When a free-standing 2D crystal of ordered Sb2S1.5Se0.5Te (uniaxial ΔL/L_0 = +1.2% along the in-plane direction orthogonal to a shortest lattice vector) is calculated with HSE06@PBE (remark: doubtful), the CBM depth below vacuum is 4.32 eV. We ran PBE on a free-standing 2D crystal of In5GaTe2Se4 (in-plane strain: +3%, biaxial) (remark: doubtful) and found that its CBM depth below vacuum is 4.70 eV. We ran PBE on a free-standing 2D crystal of SbVC2 (in-plane strain: +2.4%, biaxial) (remark: doubtful) and found that its CBM depth below vacuum is 5.15 eV. When a free-standing 2D crystal of Bi5SbSeTe8 (in-plane strain: +1%, biaxial) is calculated with r2SCAN, the CBM depth below vacuum is 4.63 eV. We ran HSE06 on a sheet of WTe2 and found that its CBM depth below vacuum is 3.46 eV. We ran PBE on a free-standing 2D crystal of SnBiSbTe4 (in-plane strain: +1.5%, biaxial) and found that its CBM depth below vacuum is 4.59 eV. We ran r2SCAN on a free-standing 2D crystal of V2MoO8 (uniaxial strain of +1% parallel to the shortest primitive vector) (remark: doubtful) and found that its CBM depth below vacuum is 7.17 eV. We ran LAK on a free-standing 2D crystal of ordered GeS0.5Se0.5 (uniaxial strain of +1% parallel to the shortest primitive vector) (remark: doubtful) and found that its CBM depth below vacuum is 2.96 eV. When a free-standing 2D crystal of Ga3Te2Se is calculated with RPBE (remark: doubtful), the CBM depth below vacuum is 3.66 eV. We ran LDA on a free-standing 2D crystal of WS2 and found that its CBM depth below vacuum is 3.96 eV. When a free-standing 2D crystal of ZrS2 is calculated with PBEsol, the CBM depth below vacuum is 5.34 eV. We ran LDA on a free-standing 2D crystal of BiSbS3 and found that its CBM depth below vacuum is 5.45 eV. We ran PBEsol+D3(BJ) on a free-standing 2D crystal of ordered In0.5Ga0.5S0.5Se0.5 (uniaxial strain of +2% parallel to the shortest primitive vector) (remark: doubtful) and found that its CBM depth below vacuum is 4.38 eV. We ran HSEsol on a free-standing 2D crystal of HfS2 (uniaxial strain of -1% parallel to the shortest primitive vector) and found that its CBM depth below vacuum is 4.99 eV. When a free-standing 2D crystal of PbSe is calculated with HSE06, the CBM depth below vacuum is 2.98 eV. We ran LDA on a free-standing 2D crystal of MoSe2 (in-plane strain: +2.25%, biaxial) and found that its CBM depth below vacuum is 4.51 eV. When a sheet of TlGaSSe is calculated with HSE06@PBE (remark: doubtful), the CBM depth below vacuum is 4.11 eV. We ran HSE06 on a free-standing 2D crystal of ordered Hf0.5Zr0.5S2 and found that its CBM depth below vacuum is 5.07 eV. We ran HSE06@PBE on a sheet of InSe and found that its CBM depth below vacuum is 4.34 eV. When a free-standing 2D crystal of SbAlSe2Te (in the unit cell of SbScSe2Te) is calculated with PBEsol (remark: doubtful), the CBM depth below vacuum is 4.44 eV. When a free-standing 2D crystal of ordered Sn0.5Ge0.5Se2 (in-plane strain: -1.2%, biaxial) is calculated with HSEsol (remark: doubtful: the step to a band edge, which was taken from another method's bands, may not hold here), the CBM depth below vacuum is 5.37 eV. When a free-standing 2D crystal of MnI2 is calculated with PBEsol, the CBM depth below vacuum is 4.21 eV. When a sheet of In5GaSe6 is calculated with HSE06@PBE (remark: doubtful), the CBM depth below vacuum is 4.12 eV. We ran HSE06 on a free-standing 2D crystal of TiS2 and found that its CBM depth below vacuum is 5.44 eV.